Simulation summary

1. ZnVF5 in C2/c, O substituting for F (site 1 of 3), 5% O: r2SCAN meta-GGA (remark: doubtful) computed largest spacing between adjacent energy levels near the Fermi level 2.765 eV
2. Zn<sub>2</sub>Cd<sub>3</sub>Mg<sub>3</sub>Se<sub>8</sub> in P-4: HISS computed largest spacing between adjacent energy levels near the Fermi level 2.876 eV, computed energy separation between the highest filled and lowest empty states 2.876 eV
3. GaIn<sub>2</sub>P<sub>2</sub>As in Cm: r2SCAN meta-GGA computed largest spacing between adjacent energy levels near the Fermi level 0.848 eV, computed energy separation between the highest filled and lowest empty states 0.848 eV
4. calcium titanate-type Al<sub>2</sub>MgO<sub>4</sub>, As-for-Mg substitution (As<sub>Mg</sub>), 1 in 6: HSE06 hybrid DFT computed largest spacing between adjacent energy levels near the Fermi level 2.857 eV, computed energy separation between the highest filled and lowest empty states 2.130 eV, net spin magnetization integrated over the cell 1 Bohr magnetons, highest spin moment of any atom 0.273 Bohr magnetons
5. Mo3Te4 in R-3, Cr substituting for Mo, 1 in 12: MN12-SX computed largest spacing between adjacent energy levels near the Fermi level 1.046 eV, computed energy separation between the highest filled and lowest empty states 0.121 eV; vs measured: undoped Mo3Te4 (hR15, R-3): band gap 0 eV (a metal, no gap)
6. Al<sub>3</sub>In<sub>4</sub>P<sub>2</sub>As<sub>5</sub> in Cm, Sn-for-As substitution (Sn<sub>As</sub>) (site 1 of 5), 1 in 15: GGA-PBEsol computed largest spacing between adjacent energy levels near the Fermi level 0.280 eV, computed energy separation between the highest filled and lowest empty states 0.000 eV
7. Zn<sub>2</sub>CdMgTe<sub>4</sub> in R3m, neutral Cd on the Zn site (Cd<sub>Zn</sub>) (site 1 of 2), 32-atom cell: HISS computed largest spacing between adjacent energy levels near the Fermi level 2.213 eV, computed energy separation between the highest filled and lowest empty states 2.213 eV
8. K3VO8 in I-42m, Ta substituting for V, 1 in 4: DD-PBE0 (remark: doubtful) computed largest spacing between adjacent energy levels near the Fermi level 5.118 eV
9. Ag<sub>3</sub>SbTe<sub>4</sub> in Pmn2<sub>1</sub>, Si-for-Sb substitution (Si<sub>Sb</sub>), 1 in 4: r2SCAN meta-GGA computed largest spacing between adjacent energy levels near the Fermi level 0.841 eV, computed energy separation between the highest filled and lowest empty states 0.000 eV
10. In2GaAl2As5 in I-4m2, Zn substituting for Al, 1 in 6: HSE06 hybrid DFT computed largest spacing between adjacent energy levels near the Fermi level 1.139 eV, computed energy separation between the highest filled and lowest empty states 0.000 eV
11. ZrHfSSe<sub>3</sub>, neutral vacancy on the Zr sublattice (V<sub>Zr</sub>) in a sheet, 48-atom cell: GGA-PBEsol computed largest spacing between adjacent energy levels near the Fermi level 0.704 eV, computed energy separation between the highest filled and lowest empty states 0.704 eV
12. LuF3 in Pm-3m: r2SCAN meta-GGA computed largest spacing between adjacent energy levels near the Fermi level 6.648 eV, computed energy separation between the highest filled and lowest empty states 6.648 eV